{"formula": "cubic Ca2Sn", "sg": "Fm-3m", "xc": "PET-OMat-S (machine-learned potential)", "lowest q = 0 optical phonon frequency ν_opt (minus sign if imaginary) [cm-1]": 139.2, "κl,avg (300 K) [W/(m·K)]": 4.574, "average lattice thermal conductivity of the isotopically pure crystal at room temperature [W/(m·K)]": 4.683}
{"formula": "HfNiP", "sg": "P-6m2", "xc": "PBEsol+DMFT", "largest long-lived d-shell local moment in the paramagnetic state [μ_B]": 0.052, "maximum instantaneous local moment of a d shell [μ_B]": 0.984, "quasiparticle mass enhancement": 1.068}
{"formula": "WIrTiAl", "sg": "F-43m", "case": "on the lattice of NbIrTiAl", "xc": "r²SCAN", "magnetic moment [μ_B/atom]": 0.46}
{"formula": "TiWTaC3", "sg": "P3m1", "xc": "HSE", "E_f [eV atom⁻¹]": -0.56}
{"formula": "HfTiRuZn", "sg": "I4/mmm", "xc": "GGA-PBEsol", "compression modulus [GPa]": 162}
{"formula": "Sr2Ag3", "sg": "Immm", "case": "on the lattice of Sr2Pd3", "xc": "HSE", "calculated band gap Eg [eV]": 0.00}
{"formula": "lithium hexafluoroniobate (LiNbF6)", "sg": "C2/m", "xc": "GGA-PBEsol", "θD from the mean sound velocity [K]": 269.5}
{"formula": "B2 iron monoaluminide", "xc": "PBEsol+DMFT", "largest long-lived d-shell local moment in the paramagnetic state [μ_B]": 0.587, "maximum instantaneous local moment of a d shell [μ_B]": 1.729, "quasiparticle mass enhancement": 1.735}